Calculated properties

With HSE06 hybrid DFT, we obtain for Bi5KS8 in Cm a calculated bandgap energy of 1.51 eV.

Calculations on CaTeO3 in P2_1 with HSE06 hybrid DFT yield a calculated bandgap energy of 4.42 eV.